1. TaNb₂W₂Mo₄ in C2/m: r2SCAN meta-GGA mean Bader basin volume (Ta) 16.1 Å³, mean Bader basin volume (Nb) 15.1 Å³, mean Bader basin volume (W) 17.9 Å³, mean Bader basin volume (Mo) 16.3 Å³
2. CrCo₆Al₅ in Cmmm: r2SCAN meta-GGA mean Bader basin volume (Cr) 10.1 Å³, mean Bader basin volume (Co) 16.9 Å³, mean Bader basin volume (Al) 5.1 Å³
3. RbLiGe₂Cl₆ in C2/c: r²SCAN+rVV10 mean Bader basin volume (Rb) 28.6 Å³, mean Bader basin volume (Li) 3.9 Å³, mean Bader basin volume (Ge) 20.8 Å³, mean Bader basin volume (Cl) 31.9 Å³
4. Ca₃InH₂ in Cmcm: r2SCAN meta-GGA mean Bader basin volume (Ca) 16.3 Å³, mean Bader basin volume (In) 63.9 Å³, mean Bader basin volume (H) 11.9 Å³
5. Sc₂ZnSn₂ in P4/mbm: r2SCAN meta-GGA mean Bader basin volume (Sc) 13.3 Å³, mean Bader basin volume (Zn) 21.8 Å³, mean Bader basin volume (Sn) 30.7 Å³
6. PaVCo₂H₆ in R-3m: r2SCAN meta-GGA mean Bader basin volume (Pa) 18.0 Å³, mean Bader basin volume (V) 9.2 Å³, mean Bader basin volume (Co) 12.1 Å³, mean Bader basin volume (H) 4.5 Å³
7. WMo₂Se₆ in P3m1: r²SCAN+rVV10 mean Bader basin volume (W) 14.2 Å³, mean Bader basin volume (Mo) 13.8 Å³, mean Bader basin volume (Se) 24.9 Å³
8. Ba₄N₂ICl in R-3m: r²SCAN+rVV10 mean Bader basin volume (Ba) 27.8 Å³, mean Bader basin volume (N) 21.9 Å³, mean Bader basin volume (I) 45.5 Å³, mean Bader basin volume (Cl) 33.5 Å³
9. La₂RhCu in Amm2: r2SCAN meta-GGA mean Bader basin volume (La) 23.8 Å³, mean Bader basin volume (Rh) 26.8 Å³, mean Bader basin volume (Cu) 22.4 Å³
10. Ti2Co7 in Fmmm: r2SCAN meta-GGA mean Bader basin volume (Ti) 9.8 Å³, mean Bader basin volume (Co) 12.6 Å³
11. CsCr(NH₃)₆(ClO₄)₂Cl₂ in R-3: r²SCAN+U+rVV10 mean Bader basin volume (Cs) 35.9 Å³, mean Bader basin volume (Cr) 8.4 Å³, mean Bader basin volume (O) 17.1 Å³, mean Bader basin volume (N) 14.4 Å³, mean Bader basin volume (H) 3.4 Å³, mean Bader basin volume (Cl) 20.0 Å³
12. Ba₆(Te₂O₆)(TeO₃)₂Cl₄ in C2/m: r2SCAN meta-GGA mean Bader basin volume (Ba) 24.9 Å³, mean Bader basin volume (Te) 20.9 Å³, mean Bader basin volume (Cl) 33.6 Å³, mean Bader basin volume (O) 16.0 Å³
13. SrYAgSeS₂ in Cmcm: r2SCAN meta-GGA mean Bader basin volume (Ag) 19.4 Å³, mean Bader basin volume (Sr) 19.6 Å³, mean Bader basin volume (Y) 14.8 Å³, mean Bader basin volume (Se) 30.6 Å³, mean Bader basin volume (S) 31.0 Å³
14. Li₂NpSnSe₄ in P2/m: r2SCAN meta-GGA mean Bader basin volume (Li) 4.3 Å³, mean Bader basin volume (Np) 20.5 Å³, mean Bader basin volume (Sn) 22.4 Å³, mean Bader basin volume (Se) 35.5 Å³
15. Cs3ClF2 in P-3m1: r²SCAN+rVV10 mean Bader basin volume (Cs) 36.4 Å³, mean Bader basin volume (Cl) 36.8 Å³, mean Bader basin volume (F) 18.2 Å³
16. Sr3Au2Al4 in C2/m: r2SCAN meta-GGA mean Bader basin volume (Sr) 20.1 Å³, mean Bader basin volume (Au) 39.8 Å³, mean Bader basin volume (Al) 24.2 Å³
17. LaMg4Ag5 in P4/mmm: r2SCAN meta-GGA mean Bader basin volume (La) 24.1 Å³, mean Bader basin volume (Mg) 6.4 Å³, mean Bader basin volume (Ag) 29.4 Å³
18. Ti5Co2 in C2/c: r2SCAN meta-GGA mean Bader basin volume (Ti) 12.5 Å³, mean Bader basin volume (Co) 22.0 Å³
19. Eu₃ZnNb₂O₉ in P-3m1: r2SCAN meta-GGA mean Bader basin volume (Eu) 17.7 Å³, mean Bader basin volume (Zn) 7.9 Å³, mean Bader basin volume (Nb) 8.7 Å³, mean Bader basin volume (O) 12.7 Å³
20. low-cristobalite AlPO4 in C2221: r2SCAN meta-GGA mean Bader basin volume (Al) 3.5 Å³, mean Bader basin volume (P) 2.7 Å³, mean Bader basin volume (O) 19.3 Å³
21. SmCrGe₃ in P6₃/mmc: r2SCAN meta-GGA mean Bader basin volume (Sm) 18.5 Å³, mean Bader basin volume (Cr) 11.9 Å³, mean Bader basin volume (Ge) 21.3 Å³
22. Y₃AsO₇ in Cmcm: r2SCAN meta-GGA mean Bader basin volume (Y) 12.2 Å³, mean Bader basin volume (As) 6.2 Å³, mean Bader basin volume (O) 13.4 Å³
23. YPuO₄ in P4/mmm: r²SCAN+U mean Bader basin volume (Y) 11.7 Å³, mean Bader basin volume (Pu) 14.1 Å³, mean Bader basin volume (O) 12.3 Å³
24. La₃Pt₄Sb₄ in Immm: r2SCAN meta-GGA mean Bader basin volume (La) 22.8 Å³, mean Bader basin volume (Pt) 25.6 Å³, mean Bader basin volume (Sb) 25.1 Å³